Q: What does MACE-MPA-0 (machine-learned potential) give for LuBiTi2O6 [#123]?
A: The V/N is 11.9 A^3/atom.